Simulation summary

PBE+U gives NiFeF$_5$ (nickel iron fluoride) in C2/c a magnetic moment of 0.43 μB/atom. PBE predicts that Sc$_4$TiMn$_{24}$ intermetallic in I$\bar{4}$3m has a magnetic moment of 0.21 μB/atom.